a single Ru adatom on Ru(0001) with Au in a quarter of its top layer; transition-state theory on PBEsol with r²SCAN+rVV10's prefactor (remark: not checked against measurements; the added element's arrangement is assumed); adatom hop rate per path along the easy diffusion direction at 25 °C: 3e-16 s⁻¹; adatom hop rate per path along the easy diffusion direction at 100 °C: 1.4e-10 s⁻¹; adatom hop rate per path along the easy diffusion direction at 250 °C: 0.00043 s⁻¹; adatom hop rate per path along the easy diffusion direction at 400 °C: 1.7 s⁻¹
a single Cu adatom on Cu(111) with In in a quarter of its top layer; transition-state theory on RPBE with r²SCAN+rVV10's prefactor (remark: not checked against measurements; the added element's arrangement is assumed); adatom hop rate per path along the easy diffusion direction at 25 °C: 560000 s⁻¹; adatom hop rate per path along the easy diffusion direction at 100 °C: 1.2e+07 s⁻¹; adatom hop rate per path along the easy diffusion direction at 250 °C: 4.3e+08 s⁻¹; adatom hop rate per path along the easy diffusion direction at 400 °C: 3.1e+09 s⁻¹